rev-vdW-DF2//r²SCAN+rVV10 predicts that the reaction Hf(NH2)* + F* + NH3(g) → Hf(NH2)2* + HF(g) at a top Hf atom (originally bonded to already come out onto the surface, 6.3 Å from its site, and has 6 F) on fluorinated monoclinic HfO2(-111), with 18.3 F per nm² (in a rebuilt form of the surface, 1.31 nm² cell) (remark: not checked against measurements; the surface has many rebuilt forms, and lower ones may exist; the surface is metastable, as it has a lower form) has an energy of reaction for ligand uptake of 0.94 eV.

HSE06-D3(BJ)//r²SCAN+rVV10 gives the reaction GaCl* + F* + HCl(g) → GaCl2* + HF(g) at a top Ga atom (originally bonded to 3 F and 2 O) on fluorinated β-Ga2O3(010) with 11.6 F/nm² (cell area 1.37 nm²) (remark: not checked against measurements; a state may be metastable; the surface is metastable, as it has a lower form) an energy of reaction for ligand uptake of -0.17 eV.

HSE06-D3(BJ)//r²SCAN+rVV10 gives the reaction AlBr2* + F* + SiBr4(g) → AlBr3* + SiFBr3(g) at a top Al atom (originally bonded to 2 O and 2 F) on am-Al2O3 with 7.2 F per nm² of surface (cell area 1.11 nm²) (remark: not checked against measurements; a state may be metastable; one patch of a glass that a learned potential made; the surface is metastable, as it has a lower form) an energy of reaction for ligand uptake of 0.89 eV.

r²SCAN+rVV10 gives the reaction SnCl2* + F* + SiCl4(g) → SnCl3* + SiFCl3(g) at a top Sn atom (originally bonded to 5 O and 1 F) on fluorinated rutile SnO2(110), with 9.3 F per nm² (1.29 nm² cell) (remark: not checked against measurements; a state may be metastable; sensitive to the slab's thickness) an energy of reaction for ligand uptake of -0.59 eV.

HSE06-D3(BJ)//r²SCAN+rVV10 predicts that the reaction Hf(HCOO)* + F* + HCOOH(g) → Hf(HCOO)2* + HF(g) at a top Hf atom (originally bonded to already come out onto the surface, 6.3 Å from its site, and has 6 F) on fluorinated monoclinic HfO2(-111), with 18.3 F per nm² (in a rebuilt form of the surface, 1.31 nm² cell) (remark: not checked against measurements; the surface has many rebuilt forms, and lower ones may exist; the surface is metastable, as it has a lower form) has an energy of reaction for ligand uptake of -0.64 eV.

HSE06-D3(BJ)//r²SCAN+rVV10 gives the reaction GaCl* + F* + SiCl4(g) → GaCl2* + SiFCl3(g) at a top Ga atom (originally bonded to 5 F) on GaF3(01-12), fivefold site (cell area 2.01 nm²) (remark: not checked against measurements; a state may be metastable) an energy of reaction for ligand uptake of -0.27 eV.

RPBE//r²SCAN+rVV10 predicts that the reaction Y(NH3)* + NH3(g) → Y(NH3)2* at a top Y atom (originally bonded to 8 F) on YF3(010) (1.66 nm² cell) (remark: not checked against measurements; a state may be metastable) has an energy of reaction for ligand uptake of 0.67 eV.

HSE06-D3(BJ)//r²SCAN+rVV10 gives the reaction Al(NMe2)2* + F* + HNMe2(g) → Al(NMe2)3* + HF(g) at a top Al atom (originally bonded to 5 F) on alpha-AlF3 (01-12), 5-fold coordinated site (cell area 1.92 nm²) (remark: not checked against measurements; a state may be metastable) an energy of reaction for ligand uptake of 1.26 eV.

RPBE//r²SCAN+rVV10 gives the reaction InBr* + F* + SiBr4(g) → InBr2* + SiFBr3(g) at a top In atom (originally bonded to 6 F) on InF3(01-12) surface (cell area 1.17 nm²) (remark: not checked against measurements; a state may be metastable) an energy of reaction for ligand uptake of -0.32 eV.

rev-vdW-DF2//r²SCAN+rVV10 gives the reaction Zn* + F* + CH3OH(g) → Zn(OCH3)* + HF(g) at a top Zn atom (originally bonded to 5 F) on ZnF2(110) surface (cell area 1.65 nm²) (remark: not checked against measurements) an energy of reaction for ligand uptake of -0.06 eV.

rev-vdW-DF2//r²SCAN+rVV10 predicts that the reaction Si* + F* + CF3COOH(g) → Si(CF3COO)* + HF(g) at a top Si atom (originally bonded to 3 O and 1 F) on α-cristobalite SiO2(101) with an F coverage of 4.9 nm⁻² (cell area 1.63 nm²) (remark: not checked against measurements) has an energy of reaction for ligand uptake of 0.54 eV.

ωB97M-V//r²SCAN+rVV10 predicts that the reaction Sc* + F* + Zn(C2H5)2(g) → Sc(C2H5)* + ZnF(C2H5)(g) at a top Sc atom (originally bonded to 5 F) on ScF3(100), fivefold site (cell area 1.62 nm²) (remark: not checked against measurements) has an energy of reaction for ligand uptake of 1.65 eV.

rev-vdW-DF2//r²SCAN+rVV10 gives the reaction La* + F* + Ga(NMe2)3(g) → La(NMe2)* + GaF(NMe2)2(g) at a top La atom (originally bonded to 9 F) on LaF3(0001) surface (cell area 1.33 nm²) (remark: not checked against measurements) an energy of reaction for ligand uptake of 1.05 eV.

RPBE//r²SCAN+rVV10 predicts that the reaction Ga(CH3)2* + F* + CH4(g) → Ga(CH3)3* + HF(g) at a top Ga atom (originally bonded to 3 N and 3 F) on GaN(0001), with three F for every four top Ga atoms (cell area 1.40 nm²) (remark: not checked against measurements; a state may be metastable; the polar slab has an unscreened field) has an energy of reaction for ligand uptake of 1.84 eV.

HSE06-D3(BJ)//r²SCAN+rVV10 gives the reaction Zn(OCH3)* + F* + Si(CH3)3(OCH3)(g) → Zn(OCH3)2* + SiF(CH3)3(g) at a top Zn atom (originally bonded to 4 F and 1 O) on (10-10) surface of fluorinated wurtzite-type ZnO, 11.9 F atoms/nm² (cell area 1.34 nm²) (remark: not checked against measurements; the surface is metastable, as it has a lower form) an energy of reaction for ligand uptake of -0.41 eV.

RPBE//r²SCAN+rVV10 predicts that the reaction Hf(py)* + pyridine(g) → Hf(py)2* (py = pyridine) at the added Hf atom (originally bonded to 6 F) on HfF4(100) with a single HfF4 unit added (cell area 1.52 nm²) (remark: not checked against measurements) has an energy of reaction for ligand uptake of -0.59 eV.